DFT results

At the PET-OMat-S (machine-learned potential) level, ordered Sc2In0.5Al0.25Ga0.25 (Imm2, orthorhombic) (biaxially strained by +4.5% in the (100) plane) shows a volume per atom of 23.3 A^3/atom.
At the r2SCAN level, the barium tin oxide Ba3SnO4 (Amm2, orthorhombic) (remark: doubtful: two programs disagree under PBEsol) shows an electron effective mass m* of 1.14 mₑ.
According to PBEsol, the molybdenum tin platinum telluride MoSnPtTe6 (Cm, monoclinic) has a computed band-gap energy of 0.00 eV.
According to r2SCAN, ordered HfZrMo0.75W0.25Ir (P-43m, cubic) (biaxially strained by -1.5% in the (001) plane) has a volume per atom of 17.4 A^3/atom.
At the HISS level, the W-Ru-Ni compound W2Ru3Ni (Cm, monoclinic) shows a volume per atom of 13.7 A^3/atom.
According to r2SCAN, the potassium aluminum selenide KAlSe2 (I-42d, tetragonal) has an electron effective mass m* of 0.28 mₑ.
According to HSE06, AgCNTe (Pnnm, orthorhombic) has an enthalpy of formation of 0.31 eV/atom.
At the GW (G0W0@r²SCAN) level, the magnesium cadmium zinc oxide MgCdZn4O6 (P3, trigonal) shows a computed smallest valence-to-conduction band gap at the same k-point of 2.518 eV.